crystal & space group & case & method & remark & result \\
\hline
fluorite-type NiSi$_{2}$ & - & - & revTPSS & - & DOS near E$_{F}$ (about ±0.2 eV) 0.307 states/eV per atom; average v$_{F}$ 6.397 10⁵ m/s \\
W$_{2}$NbSi$_{6}$ & C2/m, no. 12 & - & PET-OMat-S (machine-learned potential) & - & formation enthalpy -0.4 eV per atom \\
Cd$_{2}$BeS$_{2}$Se & P3m1, no. 156 & - & PET-OMAD-S (machine-learned potential) & - & formation enthalpy -0.6 eV per atom \\
Ag$_{4}$Cu$_{3}$Al & Pmm2, no. 25 & under biaxial strain of +2% in the (100) plane & DFT-r2SCAN & - & DOS near E$_{F}$ (about ±0.2 eV) 0.290 states/eV per atom; E$_{strain}$ 5.275 meV per atom; half-trace of the in-plane stress tensor (compression negative) 3.132 GPa \\
Sn$_{3}$PbO$_{4}$ & - & two-dimensional crystal, in-plane uniaxial ε = +1.6%, ⊥ shortest lattice translation & HSE06@PBE & - & calculated E$_{g}$^dir 3.660 eV \\
TaNbN2 & Imm2 & +1.6% biaxial strain in the (001) plane & DFT-PBEsol & - & V/N 11 A^3/atom \\
TaSi3C2Ge2 & P3m1 & - & DFT-PBE & - & DOS near E$_{F}$ (about ±0.2 eV) 0.215 states/eV per atom \\
MnZnTe$_{2}$ & P-3m1, no. 164 & - & DFT-PBE & - & DOS near E$_{F}$ (about ±0.2 eV) 0.553 states/eV per atom; average v$_{F}$ 4.074 10⁵ m/s; spin polarization near the Fermi level 0.33 %; maximum local spin moment 3.973 μ_B \\
Pb$_{5}$Sn$_{2}$S$_{5}$Se$_{2}$ & R3m, no. 160 & under biaxial strain of -1.5% in the (10-10) plane & DFT (LDA) & - & calculated band gap 0.0 eV \\
TaZrC$_{2}$ & R-3m, no. 166 & - & DFT-PBEsol & - & V/N 12 A^3/atom \\
CrFeIr$_{4}$Ge$_{2}$ & R-3m, no. 166 & - & PET-OMat-S (machine-learned potential) & without LO-TO splitting & highest-frequency Γ mode without LO–TO splitting 288 1/cm \\
CrAsO$_{4}$F & Pnma, no. 62 & - & PBE+U & - & magnetization M 0.3 μB per atom \\
Ga$_{6}$AlAs$_{7}$ & R3m, no. 160 & -3% axial strain in the [1-100] direction & PET-OMAD-S (machine-learned potential) & - & E$_{strain}$ 6.322 meV per atom; σ (uniaxial, tension positive) -2.942 GPa \\
Ti3SeS2 & Cm & +0.8% uniaxial strain along [100] & CHGNet 0.3.0 (machine-learned potential) & - & E$_{strain}$ 0.248 meV per atom; σ (uniaxial, tension positive) 0.663 GPa \\
Zn$_{4}$S$_{2}$SeTe & P1, no. 1 & ordered P1 structure with 50% unlike-atom pairs & PET-OMat-S (machine-learned potential) & - & V/N 23 A^3/atom \\
Hf$_{3}$Ta$_{2}$NbC$_{6}$ & C2/m, no. 12 & - & DFT-PBE & - & minimum first-shell distance around Hf 2.296 Å; longest Hf bond length in the first coordination shell 2.310 Å \\